First-principles data

| Crystal | System | Functional | Remark | Overall reaction energy per atom removed [eV] |
|---|---|---|---|---|
| β-ZrF4(100) with one added ZrF4 unit | reaction Zr* + 4 F* + HI(g) → ZrF3I(g) + HF(g) at the added Zr atom (originally bonded to 6 F), 1.54 nm² cell | rev-vdW-DF2//r2SCAN+rVV10 | r2SCAN+rVV10 missed its lab check on which materials etch | 1.70 |
| (-111) HfF4 | reaction Hf* + 4 F* + 3 Hacac(g) → Hf vacancy + HfF(acac)3(g) + 3 HF(g) at a top Hf atom (originally bonded to 6 F), periodic surface cell, 1.78 nm² in area | rev-vdW-DF2//r2SCAN+rVV10 | r2SCAN+rVV10 missed its lab check on which materials etch | 2.36 |